First-principles data

formula & space group & case & method & remark & result \\
\hline
Ag3CuS2 & I41/a & electrons & HSE06 with spin–orbit coupling & - & S at carrier concentration 1e+18 cm⁻³ and T = 900 K -626 μV K⁻¹; S at carrier concentration 1e+19 cm⁻³ and T = 900 K -430 μV K⁻¹; S at carrier concentration 1e+20 cm⁻³ and T = 900 K -243 μV K⁻¹; S at carrier concentration 1e+21 cm⁻³ and T = 900 K -86 μV K⁻¹ \\
MgSeO$_{3}$·2H$_{2}$O & P2$_{1}$/c & conduction electrons & HSE06 with spin–orbit coupling & - & S at carrier concentration 1e+18 cm⁻³ and T = 900 K -737 μV K⁻¹; S at carrier concentration 1e+19 cm⁻³ and T = 900 K -538 μV K⁻¹; S at carrier concentration 1e+20 cm⁻³ and T = 900 K -341 μV K⁻¹; S at carrier concentration 1e+21 cm⁻³ and T = 900 K -150 μV K⁻¹ \\
Al2CS & I-42d & electrons & r2SCAN with spin–orbit coupling & - & S at carrier concentration 1e+18 cm⁻³ and T = 900 K -522 μV K⁻¹; S at carrier concentration 1e+19 cm⁻³ and T = 900 K -328 μV K⁻¹; S at carrier concentration 1e+20 cm⁻³ and T = 900 K -166 μV K⁻¹ \\
AgCuIn$_{2}$Te$_{4}$ & I$\bar{4}$2m & p-type transport & HSE06 with spin–orbit coupling & - & S at carrier concentration 1e+18 cm⁻³ and T = 900 K 45 μV K⁻¹; S at carrier concentration 1e+19 cm⁻³ and T = 900 K 378 μV K⁻¹; S at carrier concentration 1e+20 cm⁻³ and T = 900 K 211 μV K⁻¹; S at carrier concentration 1e+21 cm⁻³ and T = 900 K 82 μV K⁻¹ \\
Ge5SeS4 & C2/m & holes & HSE06 with spin–orbit coupling & - & S at carrier concentration 1e+18 cm⁻³ and T = 900 K 80 μV K⁻¹; S at carrier concentration 1e+19 cm⁻³ and T = 900 K 147 μV K⁻¹; S at carrier concentration 1e+20 cm⁻³ and T = 900 K 112 μV K⁻¹ \\
half-Heusler NbIrGe & F$\bar{4}$3m & conduction electrons & r2SCAN with spin–orbit coupling & The undoped crystal's own electrons and holes change the coefficient by 10 μV/K or more up to 10¹⁸ per cm³ at 900 K, and the second set's often at heavier doping and lower temperature too. Those values hang on the gap, and on giving electrons and holes the same relaxation time. HSE06 gives these bands a gap of 1.27 eV & S at carrier concentration 1e+18 cm⁻³ and T = 900 K -356 μV K⁻¹; S at carrier concentration 1e+19 cm⁻³ and T = 900 K -378 μV K⁻¹; S at carrier concentration 1e+20 cm⁻³ and T = 900 K -200 μV K⁻¹; S at carrier concentration 1e+21 cm⁻³ and T = 900 K -90 μV K⁻¹ \\
K$_{2}$H$_{7}$P$_{3}$O$_{9}$ & P$\bar{1}$ & p-type transport & HSE06 with spin–orbit coupling & The holes are so heavy that they may hop rather than move in bands, which the calculation assumes & S at carrier concentration 1e+18 cm⁻³ and T = 900 K 815 μV K⁻¹; S at carrier concentration 1e+19 cm⁻³ and T = 900 K 616 μV K⁻¹; S at carrier concentration 1e+20 cm⁻³ and T = 900 K 418 μV K⁻¹; S at carrier concentration 1e+21 cm⁻³ and T = 900 K 218 μV K⁻¹ \\
RbAuCl$_{4}$ (rubidium tetrachloroaurate) & C2/c & p-type transport & r2SCAN with spin–orbit coupling & The holes are so heavy that they may hop rather than move in bands, which the calculation assumes & S at carrier concentration 1e+18 cm⁻³ and T = 900 K 835 μV K⁻¹; S at carrier concentration 1e+19 cm⁻³ and T = 900 K 637 μV K⁻¹; S at carrier concentration 1e+20 cm⁻³ and T = 900 K 438 μV K⁻¹; S at carrier concentration 1e+21 cm⁻³ and T = 900 K 240 μV K⁻¹ \\
LiCaSb & Pnma & p-type transport & r2SCAN with spin–orbit coupling & The undoped crystal's own electrons and holes change the coefficient by 10 μV/K or more up to 10¹⁸ per cm³ at 900 K, and the second set's often at heavier doping and lower temperature too. Those values hang on the gap, and on giving electrons and holes the same relaxation time. r2SCAN usually makes a gap too narrow. HSE06 gives these bands a gap of 1.06 eV & S at carrier concentration 1e+18 cm⁻³ and T = 900 K 448 μV K⁻¹; S at carrier concentration 1e+19 cm⁻³ and T = 900 K 334 μV K⁻¹; S at carrier concentration 1e+20 cm⁻³ and T = 900 K 168 μV K⁻¹ \\
BaZnAs2O7 & P21/c & holes & r2SCAN with spin–orbit coupling & The holes are so heavy that they may hop rather than move in bands, which the calculation assumes & S at carrier concentration 1e+18 cm⁻³ and T = 900 K 820 μV K⁻¹; S at carrier concentration 1e+19 cm⁻³ and T = 900 K 622 μV K⁻¹; S at carrier concentration 1e+20 cm⁻³ and T = 900 K 423 μV K⁻¹; S at carrier concentration 1e+21 cm⁻³ and T = 900 K 224 μV K⁻¹ \\
mixed-valence perovskite CsAuI$_{3}$ & - & conduction electrons & r2SCAN with spin–orbit coupling & The undoped crystal's own electrons and holes change the coefficient by 10 μV/K or more up to 10¹⁸ per cm³ at 600 K and up to 10¹⁹ at 900 K, and the second set's often at heavier doping and lower temperature too. Those values hang on the gap, and on giving electrons and holes the same relaxation time. r2SCAN usually makes a gap too narrow. HSE06 gives these bands a gap of 0.73 eV & S at carrier concentration 1e+18 cm⁻³ and T = 900 K -90 μV K⁻¹; S at carrier concentration 1e+19 cm⁻³ and T = 900 K -227 μV K⁻¹; S at carrier concentration 1e+20 cm⁻³ and T = 900 K -214 μV K⁻¹; S at carrier concentration 1e+21 cm⁻³ and T = 900 K -61 μV K⁻¹ \\
Be2PN3 & Cmc21 & electrons & HSE06 with spin–orbit coupling & - & S at carrier concentration 1e+18 cm⁻³ and T = 900 K -612 μV K⁻¹; S at carrier concentration 1e+19 cm⁻³ and T = 900 K -416 μV K⁻¹; S at carrier concentration 1e+20 cm⁻³ and T = 900 K -242 μV K⁻¹; S at carrier concentration 1e+21 cm⁻³ and T = 900 K -138 μV K⁻¹ \\